r²SCAN on HSE06 geometries run on bixbyite diindium trioxide (Ia-3, #206), point defect Ag_In, charge +1, spin 1/2, on the In site with 6 O at a mean 2.18 Å, about Ci symmetry, nucleus: In with 6 O at 2.12 to 2.26 Å, 3.37 Å from the atom with the most spin, mean of 2 alike (remark: the sign means little, as η is near 1) finished: quadrupole coupling eQVzz/h of ¹¹⁵In = 86.2 MHz